Simulation summary

Task: estimate the rev-vdW-DF2//r²SCAN+rVV10 result for the reaction 1/2 H2(g) → H(surface) on initially bare amorphous-phase InGaZnO4 after a surface uptake of 5.2 × 10¹⁴ H atoms/cm² (surface unit cell of 1.16 nm²) (remark: not checked against measurements; a rebuilt layer, which a real surface needn't reach; one patch of a glass that a learned potential made).
Answer: mean differential reaction energy over the range from zero to this coverage -0.58 eV and average reaction energy from 3.4 per nm² to this coverage -0.07 eV

Q: What does B2GP-PLYP-D3(BJ)//ωB97X-D3(BJ) give for Co(CO)3⁺ formation from gas-phase CoCl(CO)3 (e⁻ + CoCl(CO)3 → Co(CO)3⁺ + Cl + 2e⁻) (remark: not checked against measurements; a ground state's spin is unsure)?
A: The 0 K thermochemical limit for the reaction is 10.73 eV.

Task: estimate the LDA result for AlN (wurtzite, P6_3mc) (single-domain (0001) epitaxial film, -2% in-plane biaxial strain) (remark: not checked against measurements).
Answer: d33,f along the film normal 3.00 pm/V

Task: estimate the HSE06 result for the point defect Pt_Si in α-quartz SiO2 (charge +1, spin 1/2, about C2 symmetry, nucleus: Si with 4 O at 1.60 to 1.62 Å, 5.63 Å from the atom with the most spin, mean of 2 alike) (remark: the ground state is unsure).
Answer: local spin population from Voronoi analysis 0.000 electrons

Task: estimate the ωB97M-V//ωB97X-D3(BJ) result for the gas-phase dissociative electron attachment e⁻ + GeCl3(NEt2) → GeCl2(NEt2)⁻ + Cl (remark: not checked against measurements).
Answer: 0 K thermochemical limit for the reaction 0.70 eV

Q: What does LC-ωPBE-D3(BJ)/SMD//B3LYP-D4 give for the oxidation of the Si–H bond in the SiGe cluster model Si(GeH3)3–H by HO2⁻ in water (3 additional explicit water molecules, 1 M etchant, stepwise oxidation) (remark: this method missed its lab check)?
A: The free energy of the pre-reaction complex with respect to the isolated reactants at 25 °C is 18.3 kJ/mol, the G(TS1) − G(separated reactants) for Si–O formation at 25 °C is 43.6 kJ/mol, the Gibbs free energy of the intermediate (adduct) relative to the separated reactants at 25 °C is 30.5 kJ/mol, the ΔG(TS2) vs. separated reactants (H–O forming, Si–H and O–O breaking, 25 °C) is 120.9 kJ/mol and the Gibbs energy ΔG of the post-reactive complex relative to the reactants at infinite separation (25 °C) is -409.2 kJ/mol.

Task: estimate the ωB97X-D3(BJ) result for the activated complex in the gas-phase reaction between MoO2Br2 and SiCl(OSiH3)3 yielding MoO2BrCl and SiBr(OSiH3)3 (singlet path; second reactant: a molecular model of a chloride; surface modeled: silica).
Answer: interatomic distance R(Mo-Br) of the cleaving bond 2.57 angstrom, Mayer bond order (MBO) of the Mo–Br bond being broken 0.70, interatomic distance R(Si-Cl) of the cleaving bond 2.40 angstrom, Mayer bond order (MBO) of the Si–Cl bond being broken 0.56, distance between the Mo and Cl atoms of the bond being made 2.55 angstrom and Mayer bond order of the forming Mo-Cl bond 0.52

Task: estimate the HSE06 result for the Ge_Si–V_Si center in β-Si3N4 (lowest-energy configuration for each charge state) (remark: not checked against measurements).
Answer: (-/2-) thermodynamic transition level above the valence band edge 1.64 eV, pressure dependence of the (-1/-2) level above E_V, d(E_T − E_V)/dP 1 meV/GPa and pressure coefficient of E_C − ε(-1/-2) 13 meV/GPa

Q: What does r²SCAN on HSE06 geometries give for N on O's site next to N on O's site in α-Al2O3 in R-3c (charge +2, spin 1, about C1 symmetry, nucleus: Al with 5 O at 1.83 to 1.98 Å and 1 N at 2.12 Å, 2.9 Å from the atom with the most spin)?
A: The e²qQ/h of ²⁷Al is 4.71 MHz and the local spin population from Voronoi analysis is 0.033 electrons.

Q: What does r²SCAN+rVV10//rev-vdW-DF2 give for CN adsorbed on the (110) facet of tetragonal-phase MoSi2 terminated by molybdenum and silicon (remark: the same calculation in rev-vdW-DF2 missed its lab check)?
A: The reaction energy to form it from the gases CH4, NH3 and H2 is 2.46 eV.

Q: What does rev-vdW-DF2 give for C2 adsorbed on Si-terminated TiSi(210) (axes b < c < a)?
A: The Bader charge on the adsorbate (net) is -1.86 e, the ΔΦ upon adsorption (1 adsorbate per 0.97 nm²) is 0.23 eV and the ω_max of the adsorbate (harmonic) is 1400 cm^-1.

Q: What does rev-vdW-DF2 give for the elementary step CCCHCCF2* + * → CCCHCCF* + F* on θ-CuAl2(001) with Al termination (remark: this method missed its lab check)?
A: The reaction barrier measured from the adsorbed reactant is 0.27 eV.